Computed values

When Na3Dy2(BO3)3 (C2) is calculated with hybrid DFT (HSE06) (remark: 4f levels left out), the calculated electronic band gap is 5.85 eV.
When cubic BaPbHf2O6 (Fm-3m) is calculated with hybrid DFT (HSE06), the calculated electronic band gap is 4.40 eV.
When orthorhombic CaBr2 (Pnma) is calculated with DD-r2SCANH with spin-orbit coupling, the calculated electronic band gap is 6.62 eV.
When RbSrBiO3 (P-3) is calculated with DD-r2SCANH with spin-orbit coupling, the calculated electronic band gap is 5.24 eV.
We ran hybrid DFT (HSE06) on trigonal PbSb2Te4 (P-3m1) and found that its calculated electronic band gap is 0.95 eV.
We ran hybrid DFT (HSE06) on tetragonal SnS2 (I41/amd) and found that its calculated electronic band gap is 1.55 eV. Measurements on SnS2 (P-3m1) find a band gap of 2.1 eV (n-type).
When trigonal Y2O2(CN2) (P-3m1) is calculated with hybrid DFT (HSE06), the calculated electronic band gap is 5.22 eV.
When tetragonal LuMnCoB2 (I-4m2) is calculated with DFT (PBE), the calculated electronic band gap is 0.00 eV.
When monoclinic KNO2 (Cm) is calculated with DD-r2SCANH, the calculated electronic band gap is 8.15 eV.
When cubic NiGe3P4 (P-43m) is calculated with DFT (r2SCAN), the calculated electronic band gap is 0.10 eV.
We ran hybrid DFT (HSE06) on monoclinic Cs4Ge2BrCl7 (Cm) and found that its calculated electronic band gap is 2.48 eV.
We ran hybrid DFT (HSE06) on orthorhombic InSeBr (Pmmn) and found that its calculated electronic band gap is 1.79 eV.